Calculated properties

lanthanum-doped HfO2/SiO2 on (001) silicon, O atom (bonded to 1 B at 1.35 Å and 1 Si at 1.67 Å with an angle of 136°; bonded to the added B; 0.3 Å into the Si from the Si/SiO2 interface at the channel's lower face) at a Si dangling bond (backed by two Si and one O) with B in place of the Si (charge 0; 1.0 Å into the Si from the Si/SiO2 interface at the channel's lower face) in a stack / PBEsol ΔSCF on HSE06 geometries (remark: atoms' shifts narrowly missed their lab check; one small model of the interface) / core-level O 1s binding-energy shift (relative to the same atom without the defect) 0.42 eV / initial-state part of the O 1s shift (relative to the same atom without the defect) 0.53 eV / final-state (screening) part of the O 1s shift (relative to the same atom without the defect) -0.11 eV
bare NiAl(110) surface, ordered monolayer of the phosphonic acid C11H25O3P (R-PO(OH)2 → RPO3H* + ½ H2, R = undecyl), molecules packed at 4.33 per nm², 1 to a cell / rev-vdW-DF2 / number of gauche bonds in the tails 0 per cell / mean number of bonds to the surface 2 per molecule / mean bond length from the molecule's O to the surface's Al 1.90 Å
indiffusion of atomic fluorine at the aluminum/ruthenium-terminated RuAl(110) surface, F coverage 5.3 nm⁻² (4 per cell), least strongly bound atom, lowest-energy adsorption site → lowest-energy subsurface site (depth ≤ 2.15 Å), others stay on the surface / r2SCAN+rVV10 on rescaled rev-vdW-DF2 geometries (remark: not checked against measurements; the slab may have a lower magnetic state) / overall barrier (without zero-point energy) 4.37 eV
acetylacetone (enol) adsorbed on hydroxylated MgO(111), with 13.1 bridging OH per nm², coverage 1.09 per nm², reacted: split into C5H7O2 (unbound) and H (on O), 1 O-H bond opened / r2SCAN+rVV10 (remark: not checked against measurements; other products may be lower) / reactive adsorption energy from the gas (negative if exothermic) -0.73 eV
argutite (GeO2), substitutional Au impurity at the Ge site (Au(Ge)), μ_tot(q = 0) = 1 μB, μ_tot(q = -1) = 2 μB / r2SCAN meta-GGA / mass-weighted displacement ΔQ between the charge states (0/-1) 1.21 amu^½ Å / largest displacement of an atom between the charge states (0/-1) 0.11 Å
amorphous multicomponent oxide with In, Ga and Zn cations in a mole ratio of 2:1:1, O atom (bonded to 2 In and 2 Zn at 1.94 to 2.23 Å), defect-free, melt-quenched sample 8 / LAK on r2SCAN geometries (remark: such values missed their lab check; a learned potential made the glass) / quadrupole coupling C_Q of ¹⁷O 2.11 MHz
Co [P6_3/mmc, No. 194], [1-100] shear on (0001) at fixed hydrostatic p = 8 GPa, other σ_ij relaxed, σ and ε taken with respect to the unsheared state at p / r2SCAN meta-GGA / true shear stress (at 1.4% shear strain) 1.50 GPa / true shear stress (at 2.4% shear strain) 1.94 GPa / true shear stress (at 3.5% shear strain) 2.60 GPa / true shear stress (at 5.2% shear strain) 3.56 GPa / true shear stress (at 6.1% shear strain) 3.93 GPa / true shear stress (at 7% shear strain) 4.23 GPa
reaction NiCl2* → NiCl* + Cl* on Ni-terminated δ-Ni2Si(100) (axes b < a < c) precovered with 13.4 Si per nm², in-plane cell area 1.05 nm² / harmonic transition-state theory on optB88-vdW//rev-vdW-DF2 (remark: the same calculation in rev-vdW-DF2 missed its lab check on clean surfaces' barriers; the saddle is mainly another motion than the bond's breaking) / log10 of the reaction probability per collision from the gas (300 °C) 0.0
the product complex of the gas-phase abstraction Al(CH3CH(CH3)O)(CH3)2 + NH2 → Al(CH3CH(CH3)O)(CH2)(CH3) + NH3, doublet / ωB97X-D3(BJ) / C-H distance (bond that the reaction breaks) 3.12 Å / C-H Mayer bond order (bond that the reaction breaks) 0.00 / N-H distance (bond that the reaction forms) 1.01 Å / N-H Mayer bond order (bond that the reaction forms) 0.96
reaction ScBr3* + Al* → ScBr2* + AlBr* on Al/Sc-terminated Al3Sc(111) precovered with 16.4 Al per nm², in-plane cell area 1.16 nm² / optB88-vdW//rev-vdW-DF2 (remark: the same calculation in rev-vdW-DF2 missed its lab check on clean surfaces' barriers; the surface itself rearranges; the layer rearranges into a lower form than its reference; an adsorbed state may be short-lived) / activation barrier from the separately adsorbed reactants 0.59 eV
hafnium zirconium oxide (HfZrO4) [Pc, No. 7], substitutional Pt impurity at the Hf site (Pt(Hf)), polar orthorhombic phase, Hf and Zr in alternate (001) planes, charge +1, spin 1/2, about C1 symmetry, nucleus: Hf with 7 O at 2.01 to 2.43 Å, 2.43 Å from the atom with the most spin / HSE06 hybrid DFT (remark: hardly checked against measurements for such a metal; the isotropic part lacks core polarization) / isotropic ¹⁷⁷Hf hyperfine coupling a -5.50 MHz / axial ¹⁷⁷Hf hyperfine coupling b (A∥ = a + 2b) -0.26 MHz
gaseous SiH2(NiPr2), name: (diisopropylamido)dihydridosilicon / binary-encounter-Bethe (BEB) theory on G0W0 levels//ωB97X-D3(BJ) (remark: not checked against measurements) / electron energy at the peak of the ionization cross section 70 eV
Cl on Se's site in free-standing monolayer WSe2 (2H) under 2% biaxial compression / HSE06 hybrid DFT (remark: such values missed their lab check) / transition level above valence band (+1/0) 1.40 eV / transition level below conduction band (+1/0) 0.75 eV / transition level relative to the vacuum level (+1/0) -4.00 eV / transition level above valence band (0/-1) 1.97 eV / transition level below conduction band (0/-1) 0.18 eV / transition level relative to the vacuum level (0/-1) -3.44 eV
alpha-quartz SiO2, Sn-H pair (Sn(Si)–H(i)), μ_tot(q = +1) = 0 μB, μ_tot(q = 0) = 1 μB / r2SCAN meta-GGA (remark: other motions may carry the capture; such barriers missed their lab check, and real ones can be far lower) / Marcus capture barrier (electron capture at charge +1) 0.26 eV
tantalum silicide (TaSi2) [P6_222, No. 180], V_Si–H complex, H neighboring 2 Ta and 2 Si, vacancy creation included, reference states: H2(g) for added H, elemental silicon for removed Si / r2SCAN+rVV10 on rescaled r2SCAN geometries (remark: not checked against measurements) / solution energy (without zero-point energy) 2.06 eV / solution energy (with zero-point energy from r2SCAN) 2.09 eV
AlN(0001), with three F for every four top Al atoms, surface Al atom (bonded to 3 N and F; 1.8 Å below the adsorbate-free surface's top heavy atom) beside intact adsorbed CO, coverage 1.00 per nm² / HSE06 ΔSCF on r2SCAN+rVV10 geometries (remark: its lab check passed, but had no case like this; the slab has an unscreened polarization field; the slab's own field lowers the top's lines by roughly 0.55 eV against the substrate's; its calibration, in a metal, may not carry over; a bond of the surface opens) / core-level Al 2p3/2 binding energy (from the vacuum level of the adsorbate-free surface, calibrated to one measured line) 81.13 eV
single Ge adatom on F-terminated Si(111) (one F per surface Si atom) / HSE06+D3(BJ)//r2SCAN+rVV10 (remark: not checked against measurements; the adatom is metastable, as it's lower once it enters or rearranges the surface; an idealized termination) / adsorption energy from the free atom (negative if bound) -0.909 eV
tungsten nitride (WN) [Pm-3m, No. 221], substitutional Fe impurity at the W site (Fe(W)) / optB86b-vdW on r2SCAN geometries / magnetic moment of Fe 0 μB
B substituting for Si at the coincidence interface of Pnma NiSi(010) with Ta-terminated WC-type TaN(0001), one solute atom per 1.42 nm², matched at 5:19 surface cells, rotated by 7.4°, TaN strained by 3.5% and -3% / r2SCAN meta-GGA (remark: not checked against measurements; an idealized interface, with no sites tried inside the TaN; the solute relaxes over 1 Å off that site) / segregation energy from a substitutional site in bulk NiSi (negative if bound) (most stable site) -0.83 eV
amorphous In-Zn oxide (In:Zn = 1:3), O atom (bonded to 1 In and 3 Zn at 1.90 to 2.17 Å), defect-free, quenched sample 5 / LAK on r2SCAN geometries (remark: such values missed their lab check; a learned potential made the glass) / quadrupole coupling C_Q of ¹⁷O 1.02 MHz
reaction Ru(CH3)Cp(CO)2* → Ru(CH2)Cp(CO)2* + H* on Ru(0001) precovered with 1.9 (Cp) per nm², in-plane cell area 1.59 nm² / harmonic transition-state theory on RPBE//rev-vdW-DF2 (remark: may be too fast, as any rise to the separated fragments isn't counted) / log10 of the reaction probability per collision from the gas (300 °C, if the layer doesn't block it) -12.2
amorphous In-Zn oxide (In:Zn = 5:1), O atom (of a hydroxyl; neighbours Zn at 2.02 Å (which has 4 O), In at 2.19 Å (5 O), In at 2.35 Å (6 O); H at 0.988 Å; 0.99 Å from the defect) at two interstitial H from a split H2 (charge 0; as one H on metal and a hydroxyl; the metals nearest to either H are In at 1.8 Å, Zn at 2.3 Å, In at 2.6 Å, In at 2.8 Å and In at 3.2 Å) / r2SCAN ΔSCF (remark: a learned potential made the glass) / core-level O 1s binding-energy shift (relative to its element's mean in the defect-free film) 1.08 eV
a-InZnO (In:Zn = 1:2), O atom (of a hydroxyl; neighbours Zn at 2.05 Å (which has 4 O), In at 2.14 Å (5 O); H at 0.965 Å; 0.97 Å from the defect) at interstitial H (charge -1; as a hydroxyl; nearest metals Zn at 2.7 Å, In at 2.7 Å, Zn at 2.8 Å, Zn at 3.1 Å and Zn at 3.1 Å) / r2SCAN meta-GGA (remark: not checked against measurements; a learned potential made the glass; it may ionize in a larger cell; metals trap two of the electrons, and in HSE06 such forms are almost never as stable as charge +1; includes a lasting rearrangement of the glass; without the cell's charged background, about 0.2 eV higher per unit of positive charge; with the core hole its sign may differ) / initial-state O 1s binding-energy shift (relative to its element's mean in the defect-free film) 0.68 eV / initial-state O 1s binding-energy shift (relative to the same atom without the defect) 0.69 eV
a-InGaO (In:Ga = 3:1), O atom (bonded to 4 In; 3.96 Å from the defect) at interstitial H (charge -1; as a hydroxyl; nearest metals In at 2.5 Å, In at 2.5 Å, In at 2.6 Å, In at 2.8 Å and In at 3.2 Å) / r2SCAN meta-GGA (remark: not checked against measurements; a learned potential made the glass; metals trap two of the electrons, and in HSE06 such forms are almost never as stable as charge +1; includes a lasting rearrangement of the glass; without the cell's charged background, about 0.2 eV higher per unit of positive charge; with the core hole its sign may differ) / initial-state O 1s binding-energy shift (relative to its element's mean in the defect-free film) 0.10 eV / initial-state O 1s binding-energy shift (relative to the same atom without the defect) 0.05 eV